1. bare (111) face of Pt, one impact of a neutral 6.8 eV Xe atom, incident at 30° from the normal, on a line that passes 0.61 Å from Pt at the top and 0.42 Å from Pt 2.3 Å below the top, slab at 0 K, at the moment of the greatest force on the projectile: r2SCAN+rVV10 on r2SCAN geometries (remark: not checked against measurements; one trajectory, not a mean) potential energy (relative to the slab at rest and the projectile far away) 4.04 eV
2. bare (100) face of W, one impact of a neutral 8 eV He atom, incident along the normal, on a line that passes 1.86 Å from W at the top and 1.91 Å from W at the top, slab at 0 K, at the moment of the greatest force on the projectile: r2SCAN+rVV10 on r2SCAN geometries (remark: not checked against measurements; one trajectory, not a mean) potential energy (relative to the slab at rest and the projectile far away) 6.52 eV
3. Si(100)-(2×1), with one H on each dimer atom, one impact of a neutral 50 eV Ar atom, incident along the normal, on a line that passes 1.92 Å from Si 1.2 Å below the top and 0.14 Å from Si 2.5 Å below the top, slab at 0 K, at the moment of the greatest force on the projectile: RPBE on r2SCAN geometries (remark: not checked against measurements; one trajectory, not a mean) potential energy (relative to the slab at rest and the projectile far away) 24.98 eV